First-principles data

Q: What does r²SCAN give for NZP-type O12P3TlZr2 (at T = 300 K)?
A: The median phonon mean free path for heat conduction is 2.1 nm and the median τ of heat-carrying phonons is 0.99 ps.

Task: estimate the r²SCAN result for BaC2N4Zn (space group Pbca, No. 61) (at T = 300 K).
Answer: median phonon mean free path for heat conduction 40 nm and median τ of heat-carrying phonons 17 ps

Q: What does r²SCAN give for B2Cs2LaLiO6 (space group Pbcm, No. 57) (at T = 300 K)?
A: The median phonon mean free path for heat conduction is 5.5 nm and the median τ of heat-carrying phonons is 3.8 ps.

Task: estimate the r²SCAN result for BaO8P2Pt (space group C2/m, No. 12) (at T = 300 K).
Answer: median phonon mean free path for heat conduction 7.5 nm and median τ of heat-carrying phonons 3.2 ps

Task: estimate the r2SCAN+U result for double perovskite CoNbO6Sr2 (space group Fm-3m, No. 225) (at T = 600 K).
Answer: median phonon mean free path for heat conduction 2.3 nm, median group speed of heat-conducting phonon modes 3.6 km s⁻¹ and median τ of heat-carrying phonons 0.66 ps

Q: What does r2SCAN+U give for CoO14S2Te2Y2 (space group P-1, No. 2) (at T = 300 K)?
A: The median phonon mean free path for heat conduction is 14 nm.

Q: What does r²SCAN give for HNa2O5PZn (space group P2_1/c, No. 14) (at T = 300 K)?
A: The median phonon mean free path for heat conduction is 16 nm and the median τ of heat-carrying phonons is 6.0 ps.

Task: estimate the r2SCAN+U result for CeH2CP2O6 (space group C2/m, No. 12) (at T = 600 K).
Answer: median phonon mean free path for heat conduction 14 nm

Q: What does r²SCAN give for potassium lutetium diphosphate (space group P2_1/c, No. 14) (at T = 300 K)?
A: The median phonon mean free path for heat conduction is 5.1 nm and the median τ of heat-carrying phonons is 2.5 ps.

Q: What does r²SCAN give for B3Be2KO7 (space group C2/c, No. 15) (at T = 600 K)?
A: The median phonon mean free path for heat conduction is 4.5 nm and the median τ of heat-carrying phonons is 1.7 ps.

Q: What does r²SCAN give for C2ILaO6 (space group C2/c, No. 15) (at T = 300 K)?
A: The median phonon mean free path for heat conduction is 18 nm and the median τ of heat-carrying phonons is 6.4 ps.

Task: estimate the r²SCAN result for monoclinic lithium carbonate (at T = 300 K).
Answer: median phonon mean free path for heat conduction 27 nm and median τ of heat-carrying phonons 6.7 ps

Q: What does r²SCAN give for Na3Mg(CO3)(PO4) (space group P21/m) (at 300 K)?
A: The median phonon mean free path for heat conduction is 11 nm and the median τ of heat-carrying phonons is 2.8 ps.

Task: estimate the r²SCAN result for tetragonal YC2 (space group I4/mmm) (at 600 K).
Answer: median phonon mean free path for heat conduction 33 nm and median τ of heat-carrying phonons 6.7 ps

Task: estimate the r²SCAN result for skutterudite iridium triantimonide (at T = 600 K).
Answer: median phonon mean free path for heat conduction 120 nm, median group speed of heat-conducting phonon modes 2.4 km s⁻¹ and median τ of heat-carrying phonons 35 ps

Q: What does r²SCAN give for AgCuF6Mg (space group P-31c, No. 163) (at T = 300 K)?
A: The median phonon mean free path for heat conduction is 8.3 nm, the median group speed of heat-conducting phonon modes is 1.9 km s⁻¹ and the median τ of heat-carrying phonons is 4.4 ps.

Q: What does r²SCAN give for lanthanum dioxycarbonate (space group C2/c, No. 15) (at T = 300 K)?
A: The median phonon mean free path for heat conduction is 35 nm and the median τ of heat-carrying phonons is 11 ps.

Task: estimate the r2SCAN+U result for sodium iron double molybdate (space group C2/c, No. 15) (at T = 300 K).
Answer: median phonon mean free path for heat conduction 3.9 nm and median τ of heat-carrying phonons 2.1 ps

Task: estimate the r²SCAN result for Ba2BiScO6 (space group Fm-3m) (at 300 K).
Answer: median phonon mean free path for heat conduction 5.1 nm, median group speed of heat-conducting phonon modes 2.9 km s⁻¹ and median τ of heat-carrying phonons 2.9 ps

Task: estimate the r²SCAN result for TlCu2O2 (space group Imma) (at 300 K).
Answer: median phonon mean free path for heat conduction 11 nm, median group speed of heat-conducting phonon modes 1.5 km s⁻¹ and median τ of heat-carrying phonons 7.3 ps

Task: estimate the r²SCAN result for CaMg2O8P2 (space group P-3, No. 147) (at T = 600 K).
Answer: median phonon mean free path for heat conduction 3.1 nm and median τ of heat-carrying phonons 1.2 ps

Q: What does r2SCAN+rVV10 give for pertechnetyl fluoride (space group P2_1/c, No. 14) (at T = 300 K)?
A: The median phonon mean free path for heat conduction is 9.6 nm.

Q: What does r²SCAN give for Sr2GaTaO6 (space group I4/m) (at 300 K)?
A: The median phonon mean free path for heat conduction is 2.2 nm and the median τ of heat-carrying phonons is 0.78 ps.

Q: What does r²SCAN give for K2CdP2O7 (space group C2/c) (at 300 K)?
A: The median phonon mean free path for heat conduction is 6.9 nm and the median τ of heat-carrying phonons is 3.0 ps.

Q: What does r2SCAN+rVV10 give for CaSn5Te6 (space group C2/m, No. 12) (at T = 300 K)?
A: The median phonon mean free path for heat conduction is 2.5 nm, the median group speed of heat-conducting phonon modes is 1.4 km s⁻¹ and the median τ of heat-carrying phonons is 1.6 ps.

Task: estimate the r²SCAN result for moganite-type aluminum orthophosphate (at T = 300 K).
Answer: median phonon mean free path for heat conduction 29 nm, median group speed of heat-conducting phonon modes 2.9 km s⁻¹ and median τ of heat-carrying phonons 9.3 ps

Q: What does r²SCAN give for lanthanum gallium garnet (space group Ia-3d, No. 230) (at T = 300 K)?
A: The median phonon mean free path for heat conduction is 210 nm, the median group speed of heat-conducting phonon modes is 3.3 km s⁻¹ and the median τ of heat-carrying phonons is 41 ps.

Q: What does r²SCAN give for Ba2PbB6O12 (space group R-3c) (at 300 K)?
A: The median phonon mean free path for heat conduction is 19 nm and the median τ of heat-carrying phonons is 6.2 ps.

Q: What does r2SCAN+U give for MnFe2Sb2(PO4)6 (space group R-3) (at 300 K)?
A: The median phonon mean free path for heat conduction is 1.9 nm and the median τ of heat-carrying phonons is 1.0 ps.

Q: What does r²SCAN give for triclinic zinc molybdate (at T = 300 K)?
A: The median phonon mean free path for heat conduction is 13 nm and the median τ of heat-carrying phonons is 5.4 ps.

Q: What does r2SCAN+U give for LiMn(SO4)(OH) (space group P21/c) (at 300 K)?
A: The median phonon mean free path for heat conduction is 21 nm.

Task: estimate the r²SCAN result for skutterudite As12Os4Th (at T = 600 K).
Answer: median phonon mean free path for heat conduction 15 nm, median group speed of heat-conducting phonon modes 2.6 km s⁻¹ and median τ of heat-carrying phonons 6.0 ps